Within RPA@PBEsol, FeCoAl2 in I4/mmm (remark: doubtful: it includes the strain energy of another functional's geometry) is found to have a total energy minus that of the P4/mmm configuration in which 33% of pairs are unlike of 14.11 meV/atom.